ordered In0.5Ga0.5Se(110) surface [P4/mmm], 8.5 Å thin film; GGA-PBE; electronic DOS in a window of about ±0.2 eV centered on the Fermi energy 0.419 states/eV per atom
beta-MgPd3 [Pm-3m], (111) surface, 4.5 Å film; LDA; electronic DOS in a window of about ±0.2 eV centered on the Fermi energy 0.979 states/eV per atom